Computed values

With rev-vdW-DF2+U, we obtain for C₁₀H₂₂MnN₄O₁₆P₄ (space group P1̄, #2) (remark: doubtful) a direction-averaged hole mass mh (harmonic mean) of 7.411 m0.
Calculations on Pb3O4 (space group Pbam) (-0.5% uniaxial strain along [100]) with r2SCAN+rVV10 yield a theoretical Eg of 1.24 eV. Measurements on unstrained Pb3O4 (red lead, P42/mbc) find a band gap of 2.14 eV.
Calculations on Co₂Ni₃Pd₃ (space group P2/m, #10) (-2% [010] uniaxial strain) with GGA-PBEsol yield a longest Ni bond length in the first coordination shell of 2.743 Å and a mean transverse normal strain of 0.624 %.
Calculations on bismite (Bi₂O₃) (+2% [100] uniaxial strain) with r²SCAN yield an electron band mass of 0.86 m0.
With HSE, we obtain for BaMgAsO₄F (space group C2/c, #15) a volume of 14.2 Å³ per atom.
With SCAN, we obtain for La₃Au₃AsP₂H₃ (space group R3, #146) a formation energy per atom of -0.98 eV atom⁻¹.
With r²SCAN, we obtain for YZr₂N₃ (space group I4/mmm, #139) a volume of 12.8 Å³ per atom.
Calculations on Cs₂CdS₂ (space group Ibam, #72) with SevenNet-0+D3(BJ) (machine-learned potential) yield a formation energy per atom of -1.07 eV atom⁻¹.
With HSE, we obtain for K₂CaPbBr₆ (space group Fm3̄m, #225) a theoretical Eg of 4.63 eV.
With PBEsol+SOC, we obtain for tetragonal BiFeO₃ a maximum local spin moment of 3.672 Bohr magnetons and a maximum absolute m_orb over all atomic sites of 0.023 Bohr magnetons. Experimentally, BiFeO3 (perovskite, R3c) has an ordered moment of 3.7 μB (for Fe, neutron diffraction).
With rev-vdW-DF2, we obtain for Ta2Ir5RuGe4 (space group I4/mmm) a near-Fermi-level density of states (DOS, window half-width ≈ 0.4 eV) of 0.447 states/eV per atom.
With HSE, we obtain for Hf3Ga2 (space group P4/mbm) (+1% biaxial strain in the (001) plane) a theoretical Eg of 0.00 eV.
With HSE, we obtain for ilmenite-type ZnSiO₃ (space group R3̄, #148) (ε_biax = +2% in the (101̄0) plane) a theoretical direct band gap of 5.719 eV, a direction-averaged hole mass mh (harmonic mean) of 1.474 m0, a strain energy per atom of 6.627 meV/atom and an average in-plane stress (tensile positive) of 5.083 GPa.
Calculations on Cd2SnGeP2Bi2 (space group C2) with vdW-DF-C09 yield a formation energy per atom of 0.13 eV atom⁻¹.
With r²SCAN, we obtain for AlAsSSe₃ (space group P1, #1) (+0.8% [010] uniaxial strain) a volume of 27.3 Å³ per atom.
Calculations on TiVAs (space group P6̄2m, #189) with MACE-MPA-0 (machine-learned potential) yield a volume of 14.6 Å³ per atom.